First-principles data

Compound; System; Functional; Remark; Result
amorphous InGaZnO4; O atom (bonded to 3 In and 1 Zn at 2.06 to 2.24 Å), defect-free, quenched sample 8; r2SCAN with semicore states; "such values missed their lab check; a learned potential made the glass; the sign means little, as η is near 1"; quadrupole coupling C_Q of ¹⁷O -3.00 MHz
clean ruthenium (0001) surface; ordered monolayer of the sulfonic acid C4H10O3S (R-SO3H → RSO3* + ½ H2, R = butyl), surface density 3.17 molecules per nm², 1 in each cell; rev-vdW-DF2; -; "number of gauche bonds in the tails 0 per cell; mean number of bonds to the surface 3 per molecule; mean bond length from the molecule's O to the surface's Ru 2.21 Å"